## Cmcm Nb$_2$B$_3$(010) on a Cmcm InBr(010) substrate
r2SCAN+rVV10 with HSE06 band edges results
remark: this method failed a lab check: a barrier's change between two metals on one substrate
barrier height Φ$_{Bn}$: -0.21 eV
barrier height Φ$_{Bp}$: 1.52 eV

## Pm$\bar{3}$m ScAl$_3$(111) on a P2$_1$ HfZrO$_4$(102) [ferroelectric hafnia (210)] substrate
r2SCAN+rVV10 with HSE06 band edges results
remark: this method failed a lab check: a barrier's change between two metals on one substrate
barrier height Φ$_{Bn}$: 1.53 eV
barrier height Φ$_{Bp}$: 4.19 eV

## R$\bar{3}$m Pt$_2$Te$_3$(0001) on a P2$_1$3 RuGe(100) substrate
r2SCAN+rVV10 with HSE06 band edges results
remark: this method failed a lab check: a barrier's change between two metals on one substrate
barrier height Φ$_{Bn}$: 0.35 eV
barrier height Φ$_{Bp}$: 0.20 eV

## ScSn$_2$ on top of Ge(110)
r2SCAN with HSE06 band edges results
remark: this method failed its lab check
barrier height Φ$_{Bn}$: 0.30 eV
barrier height Φ$_{Bp}$: 0.35 eV

## Pm$\bar{3}$m HoRh(110) on a P4$_1$2$_1$2 SiO$_2$(100) substrate
r2SCAN+rVV10 with HSE06 band edges results
remark: this method failed a lab check: a barrier's change between two metals on one substrate; 4f levels left out
barrier height Φ$_{Bn}$: 2.73 eV
barrier height Φ$_{Bp}$: 4.82 eV

## I$\bar{4}$ Ti$_3$Ge(110) on a P2/c Lu$_2$WO$_6$(101) substrate
r2SCAN+rVV10 with HSE06 band edges results
remark: this method failed a lab check: a barrier's change between two metals on one substrate
barrier height Φ$_{Bn}$: 0.60 eV
barrier height Φ$_{Bp}$: 4.15 eV

## FeSn on top of SiGe(001)
r2SCAN with HSE06 band edges results
remark: this method failed its lab check
barrier height Φ$_{Bn}$: 0.68 eV
barrier height Φ$_{Bp}$: 0.36 eV

## Fm$\bar{3}$m Cu(111) on a P4$_2$/m PdS(110) substrate
r2SCAN+rVV10 with HSE06 band edges results
remark: this method failed a lab check: a barrier's change between two metals on one substrate
barrier height Φ$_{Bn}$: -0.18 eV
barrier height Φ$_{Bp}$: 1.07 eV

## ZrIr$_2$ on top of α-Ga$_2$O$_3$(0001)
r2SCAN with HSE06 band edges results
remark: this method failed its lab check
barrier height Φ$_{Bn}$: 0.33 eV
barrier height Φ$_{Bp}$: 4.30 eV

## WIr on top of O-terminated diamond(001)
r2SCAN with HSE06 band edges results
remark: this method failed its lab check
barrier height Φ$_{Bn}$: 3.57 eV
barrier height Φ$_{Bp}$: 1.72 eV

## Ru2Si on CdSe(0001)
r2SCAN with HSE06 band edges results
remark: this method failed a lab check: a barrier's change between two contacts on one III–V crystal; this method failed a lab check: a barrier's change between two nitrides or other such compounds on Si or Ge
barrier height Φ$_{Bn}$: -0.37 eV
barrier height Φ$_{Bp}$: 1.79 eV

## V$_2$C on top of α-Ga$_2$O$_3$(0001)
r2SCAN with HSE06 band edges results
remark: this method failed its lab check
barrier height Φ$_{Bn}$: 0.17 eV
barrier height Φ$_{Bp}$: 4.45 eV